formula & symmetry & method & net magnetic moment μ [μB/atom] \\
\hline
Co₄MnSe₈ & F4̄3m & r2SCAN & 0.23 \\
MnIr₄Ga₃ & I4/mmm & r2SCAN & 0.57 \\
U₃Ni₂P₄ & C2/m & r2SCAN & 0.73 \\
Rb₂NiPd₂O₆ & C2/m & r2SCAN+U & 0.00 \\
Ba₈SrAu₄ & C2/m & r2SCAN & 0.04 \\
Sc₅Zn₄In & P4/mmm & r2SCAN & 0.00 \\
NpBr3·6H2O & P2/c & r2SCAN+rVV10 & 0.00 \\
Sc₂Mn₃Ge & Ama2 & r2SCAN & 0.00 \\
β-YbBO₃ & - & r2SCAN & 0.00 \\
RbHgMnBr₅ & C2/c & r2SCAN+U+rVV10 & 0.00 \\
NaLi₂PuCl₆ & R3 & r2SCAN & 0.50 \\
Sc₂CoRu & P4/mmm & r2SCAN & 0.00 \\
Ba3AmRu2O9 & P63/mmc & r2SCAN & 0.07 \\
Rb₂US₂Br₂ & I4/mmm & r2SCAN+rVV10 & 0.00 \\
Cu3Cr4Te8 & Imm2 & r2SCAN & 0.76 \\
YbPt₃ & Pm3̄m & r2SCAN & 0.00 \\